First-principles data

We ran WC on zinc replacing cobalt in L11 CoPt (12.5% Zn) and found that its density of states within about 0.4 eV of the Fermi energy is 1.114 states/eV per atom, its DOS spin polarization near E$_{F}$ is -58.53 %, its net spin magnetic moment per cell is 13.99 μB and its largest local spin magnetic moment μ$_{spin}$ is 1.870 μB.